gaseous Ni(OMe), name: methoxonickel; binary-encounter-Bethe (BEB) theory on G0W0 levels//ωB97X-D3(BJ) (remark: not checked against measurements); maximum total EI cross section: 9.70 Å²; position of the maximum in the electron ionisation cross-section: 95 eV
reaction 12/13 ZrAl3(s) + AlH3(N(CH3)3)(g) → 9/13 Al4C3(s) + AlN(s) + 12/13 ZrC(s) + 6 H2(g); optB88-vdW//rev-vdW-DF2 (remark: this method missed its lab check, putting depositions too far uphill); ΔE_elec of reaction: -3.21 eV; free energy of reaction, ΔGr, at 200 °C and a partial pressure of 1 bar for each gas: -6.78 eV; free energy of reaction, ΔGr, at 300 °C and a partial pressure of 1 bar for each gas: -7.30 eV; free energy of reaction, ΔGr, at 400 °C and a partial pressure of 1 bar for each gas: -7.84 eV
reaction Ru(CH2CHCH2)2(cod)* → Ru(CH2CHCH2)2* + cod* on Ru(0001) precovered with 10.1 H per nm², 1.59 nm² cell, cod: 1,5-cyclooctadiene; rev-vdW-DF2 (remark: the search may have missed a lower arrangement of the layer; DFT didn't follow the whole path); length of the breaking Ru-C bond in the transition state: 2.67 Å; imaginary frequency of the transition state (magnitude, rigid slab): 46 1/cm; net QTAIM charge on the adsorbate in the transition state: -0.22 e; E_ZPE(TS) − E_ZPE(IS): -0.19 eV
pristine ZrN(100), ordered monolayer of the phosphonic acid C18H39O3P (R-PO(OH)2 → RPO3H* + ½ H2, R = octadecyl), 3.82 molecules per nm², 2 per cell; optB88-vdW on rev-vdW-DF2 geometries (remark: not checked against measurements; noisy by about 0.05 eV); bare-substrate work function: 2.70 eV
SnSSe/PtSe2 heterobilayer (SnSSe on top, ordered S-Sn-Se from the bottom) under interlayer sliding from AbC AcB to AbC BaC stacking, sites lettered from the bottom, anions in capitals, strained to a common lattice; optB86b-vdW (remark: not checked against measurements; rough, as the gap is nearly or fully closed; sensitive to the choice of valence shells); interlayer adhesion energy in AbC BaC stacking: 21.53 meV/Å²; barrier height for sliding out of AbC BaC stacking: 25.47 meV per unit cell; sliding barrier per area out of AbC BaC stacking: 2.115 meV/Å²; barrier height for sliding out of AbC AcB stacking: 13.76 meV per unit cell; maximum interlayer shear stress for sliding out of AbC BaC stacking: 428 MPa
amorphous multicomponent oxide with In, Ga and Zn cations in a mole ratio of 1:2:1, O atom (bonded to 1 In, 1 Ga and 1 Zn; 3.09 Å from the defect) at an O vacancy holding one H (charge -1; as H on metal; the missing O was bonded to 2 In, 1 Ga and 1 Zn; nearest metals Zn at 1.9 Å, In at 2.3 Å, In at 2.3 Å, Ga at 2.5 Å and In at 3.4 Å); r2SCAN meta-GGA (remark: such values missed their lab check; a learned potential made the glass; it may ionize in a larger cell; metals trap two of the electrons, and in HSE06 such forms are almost never as stable as charge +1); C_Q(¹⁷O): 2.75 MHz; electric-field-gradient (EFG) asymmetry η: 0.22
a-GeSe2, one H2O molecule; r²SCAN+rVV10 (remark: not checked against measurements; a learned potential made the glass); dissolution energy at the most favourable site (referenced to the free gas, negative for binding, 5-cell median): -0.56 eV; dissolution energy at the most favorable site including zero-point energy (referenced to the free gas, negative for binding, median across 5 cells): -0.48 eV
FeAl in Pm-3m, cleavage along the (211) plane, cut between atomic planes 1.16 Å apart, with Fe and Al outermost on both sides; r²SCAN+rVV10 on r²SCAN geometries (remark: not checked against measurements); rigid W_sep (both faces together, unrelaxed): 6.68 J m⁻²; σ_max of the rigid traction–separation curve (estimated at the r²SCAN peak position): 39.6 GPa
the aqueous cleavage of the Ge-O bond of GeH3-OH by acid hydrolysis with H3O⁺, 3 further explicit waters, etchant at 1 mol/L, associative path; PBE0-D3(BJ)/SMD//B3LYP-D4 (remark: this method missed its lab check); Gibbs energy change ΔG for forming the prereaction complex from the separated reactants at 25 °C: 17.0 kJ mol⁻¹; ΔG at 25 °C from the separated reactants to the first transition state (Ge–O bond formation with hydrogen transfer): 29.4 kJ mol⁻¹; ΔG(INT) vs. separated reactants (adduct, 25 °C): 26.6 kJ mol⁻¹; ΔG_TS2 (Ge-O breaking + H transfer, T = 25 °C, relative to the free reactants): 32.1 kJ mol⁻¹; relative Gibbs energy of the post-reaction complex (25 °C, separated reactants as zero): 17.3 kJ mol⁻¹
the gas-phase ligand exchange ZrHCl3 + SiH4 → ZrH2Cl2 + SiH3Cl; PW6B95-D3(BJ)//ωB97X-D3(BJ) (remark: not checked against measurements; the saddle lies below the separated products); H(TS) − H(separated reactants) at 298 K on the singlet (S = 0) surface: 86.1 kJ mol⁻¹
rhombohedral Sb2Te3 in R-3m, Li-for-Sb substitution (Li_Sb); DD-RSH-CAM; r_min(Li–Te), charge state q = -2: 2.89 Å; magnitude of the Li displacement from its lattice site for defect charge -2: 0.04 Å
gas-phase dissociation SiCl2(NEt2) → SiCl2 + NEt2; CCSD(T)//ωB97X-D3(BJ) (remark: not checked against measurements); BDE at 0 K: 2.28 eV
A-type La2O3, complex formed by an Y-for-La substitution and a vacancy on the O sublattice (Y_La–V_O), charge +1, spin 1/2, on the O site with 6 La at a mean 2.73 Å, about Cs symmetry, nucleus: Y with 6 O at 2.19 to 2.61 Å, part of the defect, 3.97 Å from the atom with the most spin; r²SCAN on HSE06 geometries (remark: the isotropic part lacks core polarization); isotropic HFCC of ⁸⁹Y: -18.7 MHz; Y-89 axial HFCC b (A∥ = a_iso + 2b): -2.96 MHz
amorphous Ga-Zn oxide (Ga:Zn = 5:1), Ga atom (neighbours O at 1.82, 1.83, 1.86 and 1.88 Å; nearest metal Ga at 2.82 Å; 1.96 Å from the defect) at an O vacancy (charge +2; the missing O was bonded to 3 Ga; nearest metals Ga at 2.0 Å, Ga at 2.1 Å, Ga at 2.7 Å, Ga at 2.7 Å and Zn at 3.2 Å); r2SCAN meta-GGA (remark: not checked against measurements; a learned potential made the glass; without the cell's charged background, about 0.2 eV higher per unit of positive charge; with the core hole its sign may differ); initial-state contribution to the Ga 1s binding energy shift from the average over Ga atoms in the defect-free film: 0.20 eV; change in the atom's initial-state Ga 1s binding energy on introducing the defect: 0.78 eV
uncovered (100) face of copper, C atom (bonded to 2 H and C, and to Cu of the surface; one of 2 alike) of intact adsorbed C2H4, coverage 0.99 per nm²; r²SCAN ΔSCF on r²SCAN+rVV10 geometries (remark: not checked against measurements); C 1s binding energy shift with respect to C bound to 2 H and another C in gaseous C2H4 (adsorbate-free surface's work function added): -2.17 eV; initial-state term of ΔEB(C 1s) relative to C bonded to 2 H and C in gaseous C2H4 (adsorbate-free work function φ added to the surface EB): 1.55 eV; screening contribution to the C 1s binding energy shift with respect to C bound to 2 H and C in gaseous C2H4 (adsorbate-free surface work function added): -3.72 eV
(010)-oriented monoclinic ZrO2 between two (001)-oriented TiN electrodes with O added at an areal density of 5.5 nm⁻², N atom (bonded to 5 Ti at 2.06 to 2.10 Å; 2.2 Å from the defect's centre; 4.3 Å into the electrode from the electrode's outer plane) at a Ti vacancy (4.3 Å into the electrode from the electrode's outer plane) in a stack; PBEsol ΔSCF on r²SCAN geometries (remark: atoms' shifts narrowly missed their lab check; one small model of the interface); N 1s BE (vs. EF, calibrated to one measured line): 396.77 eV; N 1s binding energy shift with respect to the average peak position within the electrode without the defect: -0.63 eV; initial-state (IS) core-level shift ΔEIS of N 1s, with the mean binding energy inside the electrode of the defect-free system taken as zero: -0.58 eV; screening contribution to the N 1s binding-energy shift, referenced to the average inside the electrode of the defect-free stack: -0.05 eV
Aurivillius-phase SrBi2Ta2O9 in Cmc21, interstitial B atom (B_i); HSE06 hybrid DFT (remark: a lower state may be missing; a further charge may be stable; this method missed its lab check); most positive thermodynamically stable charge state: 3 e; lower end of the stable charge-state range: 0.00 e
amorphous multicomponent oxide with In, Ga and Zn cations in a mole ratio of 2:3:1, O atom (bonded to 1 In and 2 Ga; 3.02 Å from the defect) at an O vacancy holding two H (charge +2; as one H on metal and a hydroxyl; the missing O was bonded to 1 In and 2 Ga; nearest metals Ga at 1.8 Å, In at 2.2 Å, Ga at 2.5 Å, Ga at 3.4 Å and Ga at 3.8 Å); r2SCAN meta-GGA (remark: not checked against measurements; a learned potential made the glass; without the cell's charged background, about 0.2 eV higher per unit of positive charge; with the core hole its sign may differ); initial-state contribution to the O 1s binding energy shift from the average over O atoms in the defect-free film: 0.43 eV; change in the atom's initial-state O 1s binding energy on introducing the defect: 0.06 eV
Sb_2 cluster on the clean RuO2(110) surface, lowest flat-lying form; DFT (PBEsol) (remark: the slab's magnetism may be an artefact); shortest Sb-Sb bond length in the cluster: 2.91 Å; min. distance to a surface oxygen atom: 2.06 Å; Bader charge transfer from the cluster to the support (positive when the cluster loses electrons): 1.25 e; net spin magnetisation of the cluster by Hirshfeld partitioning: 0.0 μB; E_adh (vs. isolated cluster at its as-adsorbed geometry, positive if bound): 4.38 eV
Ge, substitutional Nb impurity (Nb_Ge), neutral, 1 unpaired electron, Nb relaxed off the site, like an interstitial beside a vacancy; r2SCAN meta-GGA (remark: rough, as its electronic state depends on the k-points); d(Nb–Ge) for the 8th closest Ge atom among the neighbours of Nb and of its initial site: 3.06 Å; Nb–Ge stretching force constant for the 8th nearest Ge among the neighbors of Nb and of its initial site: 1.6 eV/Å²; d(Nb–Ge) for the 9th closest Ge atom among the neighbours of Nb and of its initial site: 3.07 Å; Nb–Ge stretching force constant for the 9th nearest Ge among the neighbors of Nb and of its initial site: 1.4 eV/Å²; d(Nb–Ge) for the 10th closest Ge atom among the neighbours of Nb and of its initial site: 4.43 Å; Nb–Ge stretching force constant for the 10th nearest Ge among the neighbors of Nb and of its initial site: 0.3 eV/Å²
Pd2Si in P-62m, interstitial Na atom (Na_i); PBEsol on r²SCAN geometries (remark: not checked against measurements); solution energy of Na relative to bulk Na: 1.52 eV
H interstitial at the SiO2/Si0.5Ge0.5(001) interface (Si0.5Ge0.5 strained to Si), 0.9 Å into the amorphous SiO2 from interface 2, bonded to 1 O at charge +1, bonded to 1 Si at charge -1; r2SCAN meta-GGA (remark: one site in one model; its rebonding leaves an atom further out short of a bond; the same calculation in HSE06 missed its lab check); 0/-1 CTL relative to the Si0.5Ge0.5 VBM: 0.23 eV
a-InGaZnO4 at a low density of 5.24 g/cm³, Zn atom (bonded to 4 O; 3.18 Å from the defect) at interstitial H (charge +1; as a hydroxyl; nearest metals Zn at 2.4 Å, Zn at 2.4 Å, Zn at 2.7 Å, In at 2.8 Å and Ga at 2.9 Å); r2SCAN meta-GGA (remark: such values missed their lab check; a learned potential made the glass; includes a lasting rearrangement of the glass); ⁶⁷Zn quadrupolar coupling constant C_Q: -10.5 MHz; electric-field-gradient (EFG) asymmetry η: 0.33
1T-HfS2 in P-3m1, Rh on Hf's site, in the growth that favours it most, with chemical potentials relative to the elements of -1.17 eV for Rh and -4.82 eV for Hf; r²SCAN+rVV10 with HSE06 band edges (remark: the defect may not keep this charge in a larger cell; not checked against measurements); defect formation energy at the valence band maximum (q = +1): 1.88 eV
clean amorphous Al2O3 surface, etch step CH2F2(g) → CH2F (on 1 Al and 1 O) + F (on 1 Al) (CH2F2 breaking its C-F bond), 1.11 nm² cell; r²SCAN+rVV10 (remark: not checked against measurements; one patch of a glass that a learned potential made); activation energy from the adsorbed state: 1.08 eV; saddle-point energy relative to the separated-reactant asymptote: 0.28 eV; Ea (reverse): 3.08 eV
wurtzite AlN in P63mc, Hf on Al's site next to interstitial H, charge -1, spin 1/2, about C1 symmetry, nucleus: Al with 4 N at 1.87 to 1.90 Å, 5.25 Å from the atom with the most spin; DD-PBE0 on HSE06 geometries; e²qQ/h of ²⁷Al: 2.29 MHz; spin density integrated over the atom's Voronoi cell: 0.009 electrons
reaction Al(iPr-amd)(CH3)2* → Al(iPr-amd)(CH3)* + CH3* on Al-terminated NiAl(100), iPr-amd: N,N'-diisopropylacetamidinate; rev-vdW-DF2; length of the breaking Al-C bond in the transition state: 3.00 Å; imaginary frequency of the transition state (magnitude, rigid slab): 82 1/cm; net QTAIM charge on the adsorbate in the transition state: -3.00 e; E_ZPE(TS) − E_ZPE(IS): -0.05 eV
first-order saddle point on the gas-phase ligand-exchange pathway from MoH(O)2I + SiH4 to MoH2(O)2 + SiH3I, singlet path; ωB97X-D3(BJ); abs(ν_imag): 208 1/cm; length of the additional Mo-Si bond between the two reactants: 3.00 Å; Mayer bond order (MBO) of the additional Mo–Si bond linking the reactants: 0.28; Hirshfeld fragment charge (first reactant): -0.02 e
3C-SiC in F-43m, B on C's site next to B on Si's site, 3C polytype, charge +1, spin 1/2, about Cs symmetry, nucleus: C with 4 Si at 1.88 to 1.89 Å, 6.16 Å from the atom with the most spin, mean of 2 alike; HSE06 hybrid DFT (remark: probably depends on the cell's size); isotropic ¹³C hyperfine coupling constant: 2.67 MHz; dipolar ¹³C hyperfine coupling constant T (A∥ = a_iso + 2T): 2.41 MHz; spin density integrated over the atom's Voronoi cell: 0.021 electrons; Ns↑ − Ns↓ in the atom's PAW sphere: 0.001 electrons; p-orbital spin population in the atom's PAW sphere: 0.013 electrons
amorphous Ga-Zn oxide (Ga:Zn = 1:5), Zn atom (bonded to 3 O; to 4 O without the defect; 2.33 Å from the defect) at an O vacancy (charge +2; the missing O was bonded to 2 Ga and 1 Zn; nearest metals Zn at 2.3 Å, Ga at 2.9 Å, Ga at 2.9 Å, Zn at 3.0 Å and Zn at 3.2 Å); LAK on r²SCAN geometries (remark: such values missed their lab check; a learned potential made the glass; includes a lasting rearrangement of the glass); ⁶⁷Zn quadrupolar coupling constant C_Q: 49.8 MHz
the reaction SiH4* → SiH3* + H* on Si-terminated MnP-type RhSi(011) (axes b < a < c) precovered with 8.8 Cl per nm², 1.58 nm² cell; RPBE//rev-vdW-DF2 (remark: the saddle is mainly another motion than the bond's breaking); activation barrier for the back reaction starting from separately adsorbed products: 1.26 eV
amorphous In-Ga-Zn oxide (In:Ga:Zn = 1:4:1), O atom (bonded to 3 Ga at 1.86 to 1.88 Å), defect-free, quenched sample 3; LAK on r²SCAN geometries (remark: such values missed their lab check; a learned potential made the glass); C_Q(¹⁷O): 4.82 MHz